crystal  functional  remark  effective work function [eV]
Co$_{3}$V/amorphous HfO$_{2}$ interface  r²SCAN  a learned potential made the glass; this method failed a lab check: effective work function on HfO₂  4.070